Simulation summary

formula & functional & result \\
\hline
the gas-phase silylation ReF6 + Si2H6 → Re(SiH3)F5 + SiH3F & ωB97X-D3(BJ) & internuclear separation of the reacting Re–F bond in the first reactant 1.82 Å; Mayer bond order of the reacting Re-F bond in the first reactant 1.07; Hirshfeld partial charge on the Re atom of the first reactant 0.92 e; length of the Si-Si bond of the second reactant that undergoes reaction 2.33 Å; Mayer bond index of the reacting Si–Si bond of the second reactant 0.95; Hirshfeld charge of the reacting Si atom in the second reactant 0.2 e \\
exchange reaction ReF6(g) + TiCl4(g) → ReClF5(g) + TiCl3F(g) & ωB97X-D3(BJ) & internuclear separation of the reacting Re–F bond in the first reactant 1.82 Å; Mayer bond order of the reacting Re-F bond in the first reactant 1.07; Hirshfeld partial charge on the Re atom of the first reactant 0.92 e; Ti–Cl bond length (reacting bond, second reactant) 2.16 Å; Ti–Cl Mayer bond order in the second reactant (reacting bond) 1.20; Hirshfeld partial charge on the Ti atom of the second reactant 0.42 e \\